Q: What does r2SCAN meta-GGA give for Ni2Ge in C2/c?
A: The net magnetic moment μ is 0.00 μ_B/atom.

Task: estimate the r2SCAN meta-GGA result for CoSn-type RhPb.
Answer: net magnetic moment μ 0.00 μ_B/atom

Q: What does r2SCAN meta-GGA give for Ba3SiO4(O2) in C2/c?
A: The net magnetic moment μ is 0.00 μ_B/atom.

Q: What does HSE06 hybrid DFT give for ZnWN2 in P63/mmc?
A: The net magnetic moment μ is 0.00 μ_B/atom.